Simulation summary

Compound  Symmetry  Case  Method  E$_f$ [eV]
Hf-Pt-In compound Hf$_6$PtIn$_2$  P$\bar{6}$2m  neutral Pt antisite on the In site, 27-atom supercell, referenced to the pure elements  r2SCAN  -1.13